Simulation summary

We ran r2SCAN on triclinic V2W4Mo (P1) and found that its elastic modulus c45 is 12.7 GPa, its elastic modulus c46 is -8.8 GPa and its elastic modulus c56 is 4.5 GPa.
We ran r2SCAN+rVV10 on orthorhombic As2Se3 (Pnma) and found that its elastic modulus c11 is 25.7 GPa, its elastic modulus c12 is 14.5 GPa, its elastic modulus c13 is 17.3 GPa, its elastic modulus c22 is 99.7 GPa, its elastic modulus c23 is 18.7 GPa and its elastic modulus c33 is 26.1 GPa.
When tetragonal Sr2Au3ZnGe4 (P-4m2) is calculated with r2SCAN, the elastic modulus c11 is 112 GPa, the elastic modulus c12 is 46.0 GPa, the elastic modulus c13 is 67.4 GPa, the elastic modulus c33 is 124 GPa, the elastic modulus c44 is 21.2 GPa and the elastic modulus c66 is 26.8 GPa.
When MgMn3TiO8 (Cm) is calculated with r2SCAN+U, the elastic modulus c11 is 217 GPa, the elastic modulus c12 is 86.9 GPa, the elastic modulus c13 is 81.0 GPa, the elastic modulus c22 is 226 GPa, the elastic modulus c23 is 75.5 GPa and the elastic modulus c33 is 252 GPa.
When monoclinic CaTi3O(PO4)3 (P21/m) is calculated with r2SCAN+U, the elastic modulus c46 is 8.3 GPa.
We ran r2SCAN on tetragonal Zn7Al (I4/mmm) and found that its elastic modulus c11 is 146 GPa, its elastic modulus c12 is 58.8 GPa, its elastic modulus c13 is 58.0 GPa, its elastic modulus c33 is 146 GPa, its elastic modulus c44 is -0.4 GPa and its elastic modulus c66 is 0.6 GPa.
When FeSb2 (I4/mcm) is calculated with r2SCAN, the elastic modulus c11 is 129 GPa, the elastic modulus c12 is 60.1 GPa, the elastic modulus c13 is 49.1 GPa, the elastic modulus c33 is 135 GPa, the elastic modulus c44 is 17.2 GPa and the elastic modulus c66 is 46.1 GPa.
We ran r2SCAN on Hf2Fe3Si4 (Cmce) and found that its elastic modulus c44 is 97.9 GPa, its elastic modulus c55 is 128 GPa and its elastic modulus c66 is 57.0 GPa.